First-principles data

Formula; Space group; Theory; Calculated band-gap energy [eV]
BaAgGaSn2; I-4m2; r²SCAN; 0.0